Task: estimate the r²SCAN result for ThPbBr6 [P-31c].
Answer: calculated density 5.095 g/cm^3, avg. NN distance r_NN 2.874 Å, a 7.179 Å, cell length c 13.42 Å and mean bond length at the Br site for 2-fold coordination 2.943 Å